First-principles data

## Si0.75Ge0.25(001)/SiO2 interface with Si0.75Ge0.25 pseudomorphically strained to Si, Si dangling bond (backed by two Si and one Ge, a model of the Pb1 centre) near the interface, 1.0 Å into the Si0.75Ge0.25 from interface 1, total charge 0, reaction: Si-H + H′2 → Si-H′ + HH′
RPBE results
remark: one path at one site in one model; the same calculation in HSE06 missed its lab check
forward barrier: 2.43 eV
reverse barrier: 2.71 eV
reaction energy (final less initial state): -0.28 eV

## CH3CHCHC(CH3)O adsorbed on Al-terminated RuAl(100)
r2SCAN+rVV10//rev-vdW-DF2 results
remark: the same calculation in rev-vdW-DF2 missed its lab check on binding energies
harmonic free energy of adsorption at 10 Pa (200 °C): -1.24 eV
harmonic free energy of adsorption at 10 Pa (300 °C): -0.94 eV
harmonic free energy of adsorption at 10 Pa (400 °C): -0.64 eV

## clean (111) surface of copper, reaction MoCl5 → MoCl4* + Cl* at a full inhibitor layer of pyridine (bound by pyridine → C5H4N* + ½ H2; 4.7 per nm²), 1.48 nm² cell
r2SCAN+rVV10 results
remark: not checked against measurements; from a constrained structure, not a true saddle; the adsorbed precursor is ionized, so this holds only at about one per cell; the inhibitors move aside, over an unknown barrier; the top may be a constrained point on the way into the layer
activation barrier (from the adsorbed state): 1.08 eV

## clean (0001) surface of ruthenium, reaction Hf(NMe2)4 → C8H23HfN4* + H* (by C-H scission; Hf(NMe2)4 = tetrakis(dimethylamido)hafnium) at a full inhibitor layer of C6H6 (bound by C6H6 → C6H6*; 2.5 per nm²), 1.57 nm² cell
optB88-vdW//r2SCAN+rVV10 results
remark: not checked against measurements; includes a rearrangement of the surface; the inhibitors move aside, over an unknown barrier
transition-state energy (relative to the separated reactants): 0.59 eV
activation barrier (from the adsorbed state): 1.54 eV
shift of the transition-state energy by the inhibitor (inhibited less uninhibited surface, each at its best site): 3.31 eV
reaction energy (from the separated reactants to the adsorbed products): -0.22 eV

## trivalent silicon defect bonded to three Si atoms near the interface of Hf0.5Zr0.5O2/SiO2 on Si(001), 0.7 Å into the Si from interface 4, the lower (001) face of Si against SiO2
HSE06 results
remark: one site in one model
net spin moment (charge state +1): 0.00 μB
length of the Si atom's shortest bond, to Si (charge state +1): 2.281 Å
intrinsic atomic orbital (IAO) charge of the Si atom (charge state +1): 0.21 e

## amorphous InGaZnO4 of low density (4.75 g/cm³), O atom (bonded to 2 In and 1 Zn at 1.87 to 2.10 Å), defect-free, quenched sample 7
LAK on r2SCAN geometries results
remark: such values missed their lab check; a learned potential made the glass
quadrupole coupling C_Q of ¹⁷O: 4.17 MHz

## monoclinic HfO2 (space group P2_1/c), Ta(Hf)
DD-RSH-CAM results
remark: this method missed its lab check on levels
zero phonon line (hole capture at charge 0): 5.21 eV
relaxation energy (hole capture at charge 0): 0.95 eV
mean phonon energy (hole capture at charge 0): 82 meV
lower bound on the Huang Rhys factor (hole capture at charge 0): 11.6
classical barrier to nonradiative capture (hole capture at charge 0): 4.79 eV
emission peak if radiative (hole capture at charge 0): 4.26 eV

## non-crystalline In-Ga oxide of metal composition In:Ga = 3:1, O atom (bonded to 2 In and 1 Ga; 3.08 Å from the defect) at an O vacancy holding one H (charge +1; as H on metal; the missing O was bonded to 4 In; nearest metals In at 2.0 Å, In at 2.4 Å, In at 2.5 Å, In at 2.6 Å and In at 3.2 Å)
LAK on r2SCAN geometries results
remark: such values missed their lab check; a learned potential made the glass
quadrupole coupling C_Q of ¹⁷O: 3.84 MHz

## alpha-quartz O2Si (space group P3_221), V(Si), charge -4, atom: Si with 4 O at 1.54 to 1.67 Å, 3.0 Å from the defect
r2SCAN ΔSCF results
remark: such values missed their lab check; an unsure alignment; the frozen core may make Si's shifts 10 to 20% too large
core-level Si 2p binding-energy shift (relative to the perfect crystal): -4.30 eV
initial-state part of the Si 2p shift (relative to the perfect crystal): -4.23 eV

## pair of neutral Cs and La atoms in vacuum, lowest electronic state found, relative to the separate atoms
scalar-relativistic ωB97M-V results
remark: not checked against measurements
interaction energy (1.4 Å apart): 91.32 eV
interaction energy (1.5 Å apart): 66.33 eV
interaction energy (1.6 Å apart): 47.15 eV
interaction energy (1.8 Å apart): 24.22 eV
interaction energy (2 Å apart): 12.27 eV
interaction energy (2.2 Å apart): 5.894 eV

## anatase TiO2 supercell of 8 formula units with 1 Ti replaced by Nd and 1 H added interstitially, lowest arrangement found, stress-free, space group P1, the ideal anatase cell's axes a ≤ b
PBEsol results
remark: the same calculation in PBEsol on the r2SCAN+rVV10 structure missed its lab check
optical permittivity along a: 5.88
optical permittivity along b: 6.25
optical permittivity along c: 5.68

## AlN(10-10) with coadsorbed NH2 and H, one on each first-layer Al and N atom, respectively, C atom (in C2H5Al; bonded to 2 H, C and Al) of the adsorbed product of the step N-H* + N-AlEt2* → (N)2AlEt* + C2H6 (earlier: AlEt3 monomer binds at N-H and loses Et as C2H6), coverage 1.08 per nm²
PBEsol ΔSCF on r2SCAN+rVV10 geometries results
remark: not checked against measurements; the product may have lower forms
core-level C 1s binding-energy shift (relative to C bonded to 2 H, C and Al in gaseous AlEt3): -1.47 eV

## Si(111)–SiO2 interface, O atom (bonded to 2 Si at 1.60 Å with an angle of 134°; 3.0 Å from the defect's centre; 5.2 Å into the amorphous SiO2 from the interface) at interstitial H (charge -1; 6.0 Å into the amorphous SiO2 from the interface) in a stack
HSE06 ΔSCF results
remark: atoms' shifts narrowly missed their lab check; one small model of the interface
core-level O 1s binding-energy shift (relative to the mean line inside the amorphous SiO2 without the defect): -0.84 eV

## Cu segregated to the Σ11 (113)[1-10] symmetric tilt GB in face-centred cubic Ir, substituting for Ir, 2.72 solute atoms per nm²
r2SCAN + Landauer transport results
remark: this method missed its lab check on pure metals' clean boundaries; may not be converged
specific resistance added to the clean boundary's: 0.143 fΩ m²
specific resistance: 0.428 fΩ m²
mean electron reflection probability: 46.6 %
Landauer conductance per area: 1.089 ×10¹⁵ S/m²

## pair of neutral Se and Zr atoms in vacuum, lowest electronic state found, relative to the separate atoms
scalar-relativistic CCSD(T) results
remark: not checked against measurements
interaction energy (0.4 Å apart): 4024.2 eV
interaction energy (0.45 Å apart): 2901.8 eV
interaction energy (0.5 Å apart): 2152.8 eV
interaction energy (0.6 Å apart): 1141.9 eV
interaction energy (0.7 Å apart): 652.4 eV
interaction energy (0.8 Å apart): 401.0 eV

## zincblende GeSi (space group F-43m), V(Ge), an ordered alloy, charge -1, spin 1/2, about Cs symmetry, nucleus: Ge with 4 Si at 2.40 to 2.46 Å, 2.46 Å from the atom with the most spin
r2SCAN on HSE06 geometries results
remark: a lower, rearranged state exists; the state is in doubt; the ground state is unsure; the isotropic part lacks core polarization
isotropic ⁷³Ge hyperfine coupling a: -20.5 MHz
axial ⁷³Ge hyperfine coupling b (A∥ = a + 2b): -2.60 MHz

## gaseous TeS, name: tellurium monosulfide
CCSD(T)//ωB97X-D3(BJ) results
adiabatic electron affinity: 2.01 eV

## rhombohedral BaO3Ti, Ge(Ti)
r2SCAN with HSE06 band edges + a polaron self-interaction correction results
remark: a charge may not be stable
zero phonon line (electron capture at charge +1): 3.36 eV
relaxation energy (electron capture at charge +1): 0.96 eV
mean phonon energy (electron capture at charge +1): 53 meV
lower bound on the Huang Rhys factor (electron capture at charge +1): 18.0
classical barrier to nonradiative capture (electron capture at charge +1): 1.51 eV
emission width at 300 K (electron capture at charge +1): 0.60 eV

## surface reaction Al(CH3)2ClI* + TiI3* ⟶ Ti(CH3)I3* + Al(CH3)ClI* on the Al-terminated Al3Ti(110) slab
rev-vdW-DF2 results
remark: this method puts whole depositions too far uphill
reaction energy (each species adsorbed separately): -0.42 eV

## electron ionization of gaseous CF3CH2CHF2 with neutral loss of CF3CH2 to leave CHF2⁺ and 2 free electrons, parent molecule: 1,1,1,3,3-pentafluoropropane
B2GP-PLYP-D3(BJ)//ωB97X-D3(BJ) results
remark: this method's mean absolute error is over its lab check's limit
thermochemical threshold energy at 0 K: 12.64 eV

## RuO4 adsorption on clean Ia-3 In2O3(111), coverage 0.56 per nm², intact
r2SCAN+rVV10 results
remark: not checked against measurements; the gap nearly closes, so it's sensitive to the cell and method
adsorption energy (negative if bound): -1.19 eV

## aqueous deprotonation reaction [Ce(SO4)(H2O)7]⁺ → [Ce(SO4)(OH)(H2O)6] + H⁺, ligand, in any protonation state: sulfate
ωB97M-V/SMD//B3LYP-D4 with no outer waters and a literature proton hydration energy results
remark: this method missed its lab check; the method's mean absolute error on like measurements is 4.1 log units
pKa at 25 °C: 8.8
standard Gibbs energy of reaction at 25 °C: 50.1 kJ/mol

## α-Al2O3 (space group R-3c), Br on O's site, net spin 0 μB at charge +5 and 1 μB at charge +4
HSE06 results
remark: it has rearranged away from the named sites; one charge is never the lowest (negative U); an unsure charge correction
mass-weighted displacement ΔQ between the charge states (+5/+4): 3.25 amu^½ Å
largest displacement of an atom between the charge states (+5/+4): 0.31 Å

## hydroxylated wurtzite ZnO(10-10), with 3.0 terminal OH, 3.0 bridging OH and 3.0 H2O per nm², reaction O-H* + Hf(NEtMe)4 → O-Hf(NEtMe)3* + HNEtMe (first ligand exchange), 1.34 nm² cell
r2SCAN+rVV10 results
Bader charge of the reacting H atom at the transition state: 0.58 e
Bader charge of the reacting Hf atom at the transition state: 2.49 e
Bader charge of the reacting N atom at the transition state: -1.23 e

## insertion channel of the gas-phase SiF2 + WF6 reaction leading to W(SiF3)F5
transition-state theory with Eckart tunneling on ωB97M-V//ωB97X-D3(BJ) (ωB97X-V for some structures) results
remark: this method missed its lab check on rates; may be far slower at low pressure
log10 of the rate constant in cm³ molecule⁻¹ s⁻¹ (100 °C, high-pressure limit): -22.1
log10 of the rate constant in cm³ molecule⁻¹ s⁻¹ (200 °C, high-pressure limit): -20.3
log10 of the rate constant in cm³ molecule⁻¹ s⁻¹ (300 °C, high-pressure limit): -19.2
log10 of the rate constant in cm³ molecule⁻¹ s⁻¹ (400 °C, high-pressure limit): -18.4

## gaseous RuHCl3⁺, doublet, rearranged, cation of: trichlorohydridoruthenium
r2SCAN-D4//ωB97X-D3(BJ) results
remark: a ground state's spin is unsure
electronic energy of the quartet relative to the doublet: -0.48 eV

## non-crystalline In-Ga oxide of metal composition In:Ga = 1:1, O atom (bonded to 3 In; 2.98 Å from the defect) at interstitial H (charge -1; as a hydroxyl; nearest metals Ga at 2.5 Å, In at 2.6 Å, In at 2.8 Å, In at 2.9 Å and In at 3.0 Å)
HSE06 on r2SCAN geometries results
remark: such values missed their lab check; a learned potential made the glass; metals trap two of the electrons, and in HSE06 such forms are almost never as stable as charge +1; includes a lasting rearrangement of the glass
quadrupole coupling C_Q of ¹⁷O: 3.63 MHz

## a-In–Ga–Zn–O with cation ratio In:Ga:Zn = 4:1:1, O atom (bonded to 3 In; 2.94 Å from the defect) at an O vacancy (charge 0; the missing O was bonded to 4 In; nearest metals In at 1.6 Å, In at 2.0 Å, In at 2.2 Å, In at 2.6 Å and Ga at 3.7 Å)
LAK on r2SCAN geometries results
remark: such values missed their lab check; a learned potential made the glass; it may ionize in a larger cell
quadrupole coupling C_Q of ¹⁷O: 4.40 MHz

## Sc-doped polar orthorhombic Hf0.5Zr0.5O2 (Pca2₁) with Sc on 6.25% of cation sites and charge-compensating vacancies on 1.56% of O sites, clamped to the polar phase's (001) plane at -1% biaxial strain, in its own lowest orientation, one quasi-random Hf15Zr15Sc2O63 cell
r2SCAN+rVV10 results
remark: not checked against measurements
energy relative to the polar Pca21 film: 0.0 meV per formula unit

## Si–Si bond breaking by HF attack on SiH(OH)2-SiH3 in water (cluster model for Si), 3 further explicit waters, etchant at 1 mol/L, an alternative to the lowest path found, associative path
r2SCAN-D4/SMD//B3LYP-D4 results
remark: this method missed its lab check
Gibbs energy barrier at 25 °C (largest rise from the reactants or any minimum reached first): 70.0 kJ/mol

## O DB with two Hf back bonds near the amorphous HfO2/monolayer MoS2 interface, 1.2 Å into the amorphous HfO2 from interface 1, Fermi level at the VBM of monolayer MoS2, against H2 molecules
HISS results
remark: one site in one model; not checked against measurements
formation energy from the H-passivated site (charge 0): 2.85 eV
formation energy from the H-passivated site (charge -1): 3.46 eV

## the reaction Me-amd* → CH3NC(CH3)NCH2* + H* on Al/Sc-terminated Al3Sc(111), Me-amd: N,N'-dimethylacetamidinate
harmonic transition-state theory on r2SCAN+rVV10//rev-vdW-DF2 results
remark: the same calculation in rev-vdW-DF2 missed its lab check on barriers
log10 of the forward rate constant in s⁻¹ (200 °C): 2.8
log10 of the forward rate constant in s⁻¹ (300 °C): 4.6
log10 of the forward rate constant in s⁻¹ (400 °C): 5.8
log10 of the backward rate constant in s⁻¹ (300 °C, per site at unit coverages): 1.7